Simulation summary

K3VO4 (P213)
functional: HSE
calculated least direct gap: 5.75 eV

tetragonal SrPt3Sb (I4mm)
functional: r²SCAN
volume: 21.1 Å³ per atom

orthorhombic Tl2ZnTe2 (Ibam)
functional: r2SCAN+rVV10
static dielectric constant: 24.9

Ti2MoGeC2 (P63/mmc)
functional: GGA-PBEsol
logarithmic mean energy of the phonons that couple: 22.9 meV
London penetration depth without defects: 47 nm
coherence length without defects: 111 nm
spread of the superconducting gap over the Fermi surface: 64 %
product of λ and the phonons' mean square energy: 853 meV²

trigonal YGaI (P-3m1)
functional: r2SCAN, for the best-conducting or the mean polarisation
photon energy at which transitions between bands give an ε2 of 1 for the best-conducting or the mean polarisation: 0.62 eV

orthorhombic ordered SrGa0.5Al0.5Si (Pmm2)
functional: GGA-PBEsol
logarithmic mean energy of the phonons that couple: 8.0 meV
London penetration depth without defects: 72 nm
coherence length without defects: 61 nm
spread of the superconducting gap over the Fermi surface: 41 %
product of λ and the phonons' mean square energy: 186 meV²

rhombohedral Hf4ZnC3 (R-3m)
functional: GGA-PBE
formation energy: -0.76 eV per atom

NbOI3 (C2)
functional: r²SCAN
calculated Kane energy of the transition across the least direct gap: 0.01 eV

tetragonal PdGe3P4 (I-42m)
functional: a learned potential, at 300 K with vibrations, on a structure that the potential relaxed and DFT didn't
volume at 300 K with vibrations by a learned potential: 19.76 Å³ per atom

orthorhombic LiGeI3 (Imm2)
functional: r2SCAN+rVV10
volume: 32.1 Å³ per atom

CuZn3 (Cmcm)
functional: r²SCAN
density: 8.18 g/cm³
energy above competing phases: 15 meV/atom
cohesive energy: 2.14 eV/atom
states at Fermi level: 0.21 per eV per atom

trigonal BaLa4Ti4O15 (P-3c1)
functional: r²SCAN
remark: without LO-TO splitting
highest zone-center phonon frequency: 765 cm⁻¹